At the G0W0@r2SCAN (with r2SCAN's spin-orbit coupling added) level, BaZnSbH in P3m1 shows a calculated lowest direct G₀W₀ quasiparticle gap including SOC of 2.02 eV and a calculated G₀W₀+SOC gap difference Eg(direct) − Eg(fundamental) of 0.34 eV.